PET-MAD-S 1.6 (machine-learned potential) run on NaInS2 (P3m1, trigonal) finished: lowest zone-centre optic mode frequency (negative when imaginary) = 88.63 cm-1